Within r²SCAN, C on Si's site near the interface of nitrided SiO2 on the polar faces of 4H-SiC (5.8 Å into the 4H-SiC from interface 1, the Si face, (0001), of 4H-SiC against nitrided SiO2) (remark: one site in one model; shallow levels aren't counted) is found to have a charge state stable throughout the bandgap of 4H-SiC of 0.00 e.